DFT results

According to r²SCAN, a (11-20)-oriented surface of MoZrN2 (space group P-6m2) (7.4 Å film) has a N(E) within ~0.2 eV of E_F of 0.697 states/eV per atom. At the LDA level, the (110) surface of TaMo4 (space group I4/m) (5.0 Å film) shows a N(E) within ~0.2 eV of E_F of 1.052 states/eV per atom. At the LDA level, a slab cut parallel to the (111) plane of W (about 7 Å thick, with Nb for the outermost W) (remark: doubtful) shows a N(E) within ~0.2 eV of E_F of 0.658 states/eV per atom. At the GGA-PBEsol level, AlAg2Sc (space group Fm-3m) shows a N(E) within ~0.2 eV of E_F of 0.385 states/eV per atom and an average electron speed at the Fermi level of 5.990 10⁵ m/s. According to GGA-PBEsol, a (001)-oriented surface of Al4Cu (space group I4/m) (3.9 Å film) has a N(E) within ~0.2 eV of E_F of 0.808 states/eV per atom. At the LDA (VWN) level, a sheet of FeI2 (space group P-3m1) (2 layers) (remark: not the ground state) shows a N(E) within ~0.2 eV of E_F of 1.270 states/eV per atom, a spin polarization ratio near the Fermi energy of -97.58 % and a max. atomic spin moment m_s of 3.394 μ_B. At the GGA-PBE level, a (100)-oriented surface of Mo3W2 (space group C2/m) (19.2 Å film) shows a N(E) within ~0.2 eV of E_F of 0.674 states/eV per atom. According to r²SCAN, a (11-20)-oriented surface of Al3Ir (space group R-3m) (7.2 Å film) has a N(E) within ~0.2 eV of E_F of 0.480 states/eV per atom. According to GGA-PBEsol, a (010)-oriented surface of WHfO4 (space group Cmmm) (13.9 Å film) has a N(E) within ~0.2 eV of E_F of 0.659 states/eV per atom. According to LDA, a sheet of Ge2Si (space group I4/mmm) (4 layers) (remark: doubtful: the k-mesh, or the interpolation on it, may be too coarse) has a N(E) within ~0.2 eV of E_F of 0.410 states/eV per atom. At the PBE+D3(BJ) level, Pt2S2SeTe (space group P3m1) shows a N(E) within ~0.2 eV of E_F of 0.265 states/eV per atom. At the GGA-PBEsol level, a (111)-oriented surface of Ni (4.0 Å film) shows a N(E) within ~0.2 eV of E_F of 1.809 states/eV per atom, a spin polarization ratio near the Fermi energy of -80.91 % and a max. atomic spin moment m_s of 0.706 μ_B. According to r²SCAN, a (11-20)-oriented surface of AlTi2C MAX phase (4.6 Å film) has a N(E) within ~0.2 eV of E_F of 0.743 states/eV per atom. According to r²SCAN, a (001)-oriented surface of Mo (6.3 Å film) has a N(E) within ~0.2 eV of E_F of 1.171 states/eV per atom. At the GGA-PBE level, the (001) surface of rock-salt HfN (space group Fm-3m) (18.2 Å film) shows a N(E) within ~0.2 eV of E_F of 0.307 states/eV per atom. According to GGA-PBE, AlVC2 (space group P3m1) has a N(E) within ~0.2 eV of E_F of 0.212 states/eV per atom, a G_VRH of 58.45 GPa, an E_Hill of 156.6 GPa, an elastic stiffness constant C11 of 296.0 GPa, an elastic stiffness constant C12 of 212.1 GPa and an elastic stiffness constant C13 of 89.89 GPa. According to LDA, a (001)-oriented surface of orthorhombic NiGe (8.6 Å film) has a N(E) within ~0.2 eV of E_F of 0.489 states/eV per atom. According to RPBE, a (010)-oriented surface of CoFe2 (space group Fmmm) (9.9 Å film) has a N(E) within ~0.2 eV of E_F of 0.719 states/eV per atom, a spin polarization ratio near the Fermi energy of -51.71 % and a max. atomic spin moment m_s of 2.738 μ_B. At the GGA-PBE level, a (100)-oriented surface of MoP2 (space group C2/m) (3.7 Å film) shows a N(E) within ~0.2 eV of E_F of 0.563 states/eV per atom. At the GGA-PBE level, the (001) surface of HfTi4N5 (space group Immm) (7.6 Å film) shows a N(E) within ~0.2 eV of E_F of 0.530 states/eV per atom. At the GGA-PBE level, a (010)-oriented surface of NiPdSi2 (space group P2_1/m) (5.1 Å film) (remark: doubtful) shows a N(E) within ~0.2 eV of E_F of 0.395 states/eV per atom. At the GGA-PBEsol level, a (001)-oriented surface of Cu3Ni2 (space group C2/m) (8.0 Å film) (remark: doubtful) shows a N(E) within ~0.2 eV of E_F of 1.066 states/eV per atom. At the LDA level, a (11-20)-oriented surface of Ga3ScC3 (space group P-6m2) (5.1 Å film) shows a N(E) within ~0.2 eV of E_F of 0.230 states/eV per atom. At the GGA-PBEsol level, a (100)-oriented surface of RuSrBaO4 (space group I4mm) (7.8 Å film) shows a N(E) within ~0.2 eV of E_F of 0.646 states/eV per atom. At the GGA-PBE level, a (100)-oriented surface of B19 IrMo (space group Pmma) (11.1 Å film) shows a N(E) within ~0.2 eV of E_F of 0.884 states/eV per atom. According to LDA, a 2D slab of CrSbS3 (space group P3m1) (2 layers) has a N(E) within ~0.2 eV of E_F of 0.462 states/eV per atom, a spin polarization ratio near the Fermi energy of 87.13 % and a max. atomic spin moment m_s of 2.884 μ_B. According to r2SCAN+SOC, the (010) surface of Pt3Se2Te4 (space group Cm) (7.9 Å film) has a N(E) within ~0.2 eV of E_F of 0.475 states/eV per atom. At the LDA level, a (10-10)-oriented surface of FeHfGe (space group P-62m) (5.6 Å film) shows a N(E) within ~0.2 eV of E_F of 0.838 states/eV per atom and a spin polarization ratio near the Fermi energy of -42.99 %. According to GGA-PBE, a (100)-oriented surface of NiCoGeSi (space group P2_1) (4.5 Å film) has a N(E) within ~0.2 eV of E_F of 0.688 states/eV per atom. According to GGA-PBE, the (001) surface of Hf2TiC3 (space group Immm) (19.1 Å film) has a N(E) within ~0.2 eV of E_F of 0.243 states/eV per atom. According to BLYP, a (110)-oriented surface of alpha-Ta (7.0 Å film) has a N(E) within ~0.2 eV of E_F of 1.405 states/eV per atom. According to LDA, a 2D slab of VSe2 (space group P-3m1) (3 layers) has a N(E) within ~0.2 eV of E_F of 0.771 states/eV per atom and a max. atomic spin moment m_s of 0.000 μ_B.